First-principles data

Task: estimate the PBEsol result for Mg solute substituting for W at the 71° mixed dislocation with Burgers vector 1/2⟨111⟩ in W (Im-3m, no. 229) (b = 1/2⟨111⟩, line direction ⟨111⟩, slip plane (110), defect spacing of 8.2 Å along the line).
Answer: distance from Mg to its nearest atom (in the bulk) 2.77 Å and Löwdin charge of Mg (in the bulk) 1.20 e